| crystal | symmetry | system | measured | method | remark | result |
|---|---|---|---|---|---|---|
| CsCu3O2 | P-3m1 | Mn substituting for Cu, 1 in 18 | - | DFT (r2SCAN) | - | theoretical widest band gap in the vicinity of the Fermi level 0.753 eV; theoretical electronic gap between occupied and empty levels 0.753 eV |
| InHgPSe | R3m | gallium at the indium position (Ga_In), doped with 7.69% gallium | - | hybrid DFT (HSE06) | - | theoretical widest band gap in the vicinity of the Fermi level 0.622 eV; theoretical electronic gap between occupied and empty levels 0.622 eV |
| Ba2Ag2SeTeF2 | P4mm | Sb substituting for Te, 1 in 4 | - | DD-r²SCANH | - | theoretical widest band gap in the vicinity of the Fermi level 1.645 eV; theoretical electronic gap between occupied and empty levels 0.000 eV; maximum spin magnetic moment on a single atom 0.292 μ_B |
| ZnLiCl₃ | C2/m | neutral interstitial chlorine (Clᵢ), periodic cell with 30 atoms | - | DFT (LDA) | doubtful | theoretical widest band gap in the vicinity of the Fermi level 3.063 eV; theoretical electronic gap between occupied and empty levels 0.147 eV |
| cubic cadmium selenide | F4̄3m | - | band gap 1.7 eV (zincblende, 300 K) | sX-LDA | - | theoretical widest band gap in the vicinity of the Fermi level 1.229 eV; theoretical electronic gap between occupied and empty levels 1.229 eV |
| BiScK₂Te₄ | P2/m | lead at the bismuth position (Pb_Bi), 1/4 substitution | - | hybrid DFT (HSE06) | - | theoretical widest band gap in the vicinity of the Fermi level 1.986 eV |
| Pb5Se2Te3 | Fmmm | Au substituting for Pb (next to 5 Se and 1 Te), 1 in 15 | - | hybrid DFT (HSE06) | - | theoretical widest band gap in the vicinity of the Fermi level 0.924 eV; theoretical electronic gap between occupied and empty levels 0.000 eV |
| CaMg2Al2N4 | Cm | O substituting for N (site 3 of 4), 3.12% O | - | mBEEF | - | theoretical widest band gap in the vicinity of the Fermi level 2.729 eV; theoretical electronic gap between occupied and empty levels 0.000 eV |
| Al₂GaInN₄ | P4̄2c | carbon at the nitrogen position (C_N), 1/16 substitution | - | r²SCAN+D3(BJ) | - | theoretical widest band gap in the vicinity of the Fermi level 1.054 eV; theoretical electronic gap between occupied and empty levels 0.297 eV |
| Ga₂Ca₂O₅ | Ima2 | copper at the gallium position (Cu_Ga) (6-fold site), 1/8 substitution | - | M05-2X | - | theoretical widest band gap in the vicinity of the Fermi level 5.920 eV; theoretical electronic gap between occupied and empty levels 5.920 eV |
| Ga₄CaO₇ | C2/c | mercury at the gallium position (Hg_Ga) (site 2 of 2), 1/8 substitution | - | M06-2X | doubtful | theoretical widest band gap in the vicinity of the Fermi level 4.521 eV |
| Sr₄N₂HBr | R3̄m | neutral hydrogen monovacancy (V_H), periodic cell with 32 atoms | - | hybrid DFT (HSE06) | - | theoretical widest band gap in the vicinity of the Fermi level 1.451 eV; theoretical electronic gap between occupied and empty levels 1.451 eV; total spin moment m_s of the cell 1 μ_B; maximum spin magnetic moment on a single atom 0.021 μ_B |